non-polar orthorhombic (Pbcn) HfO2 with Y on 6.25% of the cation sites and compensating vacancies on 1.56% of the O sites, with the dopants filling adjacent cation planes in turn, normal to the polar phase's c axis, stress-free, Hf30Y2O63 cell by r2SCAN+rVV10 => average volume per cation 36.38 Å³